Compound	Space group	Functional	Interband ε2 (3 eV)	Interband ε2 (5 eV)
ordered LaGa₀.₅Al₀.₅	Amm2	r2SCAN meta-GGA	7.3	9.7